First-principles data

Ca$_{2}$PdAu in Fm-3m, (110) surface plane, 5.0 Å slab by HSE06 hybrid DFT (remark: doubtful: it includes the strain energy of another functional's geometry) → specific surface energy 0.61 J m⁻²
Ir$_{3}$Pt in P4/mmm, (110) surface plane, 9.6 Å slab by PET-MAD-S 1.6 (machine-learned potential) → specific surface energy 2.71 J m⁻²
YNiSiN in P4/nmm, (100) surface plane, 5.4 Å slab by r2SCAN+rVV10 → specific surface energy 2.08 J m⁻²
Cu2CdGeSSe3 (010) in Cm, no. 8, 4.0 Å thick film by r2SCAN+D3(BJ) → specific surface energy 0.60 J m⁻²
Zr$_{2}$TaSi$_{2}$ in P4/mbm, (100) surface plane, 17.1 Å slab by r2SCAN meta-GGA → specific surface energy 2.71 J m⁻²
ordered Ga$_{0.2}$Al$_{0.8}$P$_{0.2}$As$_{0.8}$ in Cm, (010) surface plane, 4.0 Å slab by r2SCAN meta-GGA → specific surface energy 0.69 J m⁻²
FeCoSi in Pnma, (010) surface, 5.6 Å film by MACE-MPA-0 (machine-learned potential) → specific surface energy 2.36 J m⁻²
α-sodium monouranate, (100) surface plane, 5.7 Å slab by r2SCAN meta-GGA → specific surface energy 0.58 J m⁻²
MnAuZn$_{2}$ in I-4m2, (100) surface plane, 8.0 Å slab by HSE06 hybrid DFT (remark: doubtful: it includes the strain energy of another functional's geometry) → specific surface energy 1.10 J m⁻²
ScZrRu$_{2}$ in Fm-3m, (110) surface plane, 6.8 Å slab by SevenNet-0 (machine-learned potential) → specific surface energy 1.79 J m⁻²
Sc2RhZn in Fm-3m, (110) surface, 6.9 Å film by HSE06 hybrid DFT (remark: doubtful: it includes the strain energy of another functional's geometry) → specific surface energy 1.40 J m⁻²
Ba2PtNi in R3m, (11-20) surface, 8.6 Å film by optPBE-vdW (remark: doubtful: it includes the strain energy of another functional's geometry) → specific surface energy 0.65 J m⁻²